DFT results

r2SCAN gives O6 Sn1 Sr1 W1 (space group P312) a volume of 14.5 A^3/atom.
SevenNet-l3i5 (machine-learned potential) predicts that ordered Mg0.25Cd0.25Zn0.5O (space group I-42m) has a C44 of 52.75 GPa, a ν (Hill average) of 0.368, a speed of sound (longitudinal, polycrystalline) of 5.580 km/s, a polycrystalline shear wave velocity of 2.551 km/s and an elastic Debye temperature θ_D of 360.5 K.
HSE06 gives NaAgPtF6 (space group P312) a calculated min. direct gap of 3.728 eV.
r2SCAN gives Co1 Ge4 Pd1 (space group R-3m) a N(E) within ~0.2 eV of E_F of 0.318 states/eV per atom.
SG4 predicts that Pb3 Sn1 Te4 (space group Pm-3m) has a volume of 32.5 A^3/atom.
r2SCAN gives Ni1 Ru1 (space group P4/mmm) (keeping the NiPt lattice) (remark: doubtful) a N(E) within ~0.2 eV of E_F of 0.748 states/eV per atom and a maximum atom-resolved spin moment of 1.757 μB.
PBEsol gives ZrTi (space group P-6m2) (3 + 3 superlattice) a ρλ along the c-axis of 25.96 10⁻¹⁶ Ω m².
r²SCAN+D3(BJ) gives Mo2 S8 Ta1 V1 (space group Pmm2) a N(E) within ~0.4 eV of E_F of 0.468 states/eV per atom.
r²SCAN+rVV10 gives B4 P3 Sb1 (space group P3m1) a calculated VBM–CBM gap of 0.16 eV.
DD-RSH-CAM predicts that As1 Ca2 N1 Zn1 (space group P21/m) has a calculated VBM–CBM gap of 1.70 eV.
PBEsol gives N3 Ta2 Ti1 (space group Amm2) an incompressibility of 324 GPa.
r2SCAN predicts that rhombohedral β-CuCNS ([11-20] axis strained uniaxially by +2%) has an E_strain of 0.781 meV/atom and a σ_uniaxial (tensile > 0) of 0.736 GPa.